Computed values

At the DFT-HSE06 level, LaY$_{3}$O$_{6}$ (space group Ia-3) shows an energy of formation of -3.6 eV/atom.
According to DFT-r2SCAN, Ta16B15 (space group C2) has an energy of formation of -0.8 eV/atom.